[ωB97X-D3(BJ)] gaseous Ni(OH)(dmap)⁻, doublet, anion of: (1-dimethylamino-2-propoxo)(hydroxo)nickel: Hirshfeld charge on the Ni atom = -0.04 e, Hirshfeld charge on the hydroxo ligand = -0.46 e, Hirshfeld charge on the 1-dimethylamino-2-propoxo ligand = -0.51 e, Hirshfeld spin population on the Ni atom = 0.94, Hirshfeld spin population on the hydroxo ligand = 0.02, Hirshfeld spin population on the 1-dimethylamino-2-propoxo ligand = 0.04